Simulation summary

crystal  system  theory  remark  energy relative to AbA BaC stacking [meV per unit cell]  interlayer spacing between the facing atomic planes [Å]
bilayer of PtSSe (Se-Pt-S from the bottom) on H-MoTe2 in AbA AcB stacking  site order bottom to top, uppercase = anion, coherently strained layers  optB86b-vdW  not checked against measurements; sensitive to the choice of valence shells  87.23  3.923